{"compound": "amorphous InGaZnO4 of low density (5.24 g/cm³)", "system": "O atom (bonded to 1 In and 2 Zn at 1.90 to 2.05 Å), defect-free, quenched sample 2", "method": "LAK on r2SCAN geometries", "remark": "such values missed their lab check; a learned potential made the glass; the sign means little, as η is near 1", "¹⁷O quadrupole coupling C_Q (eQV_zz/h) [MHz]": -4.58}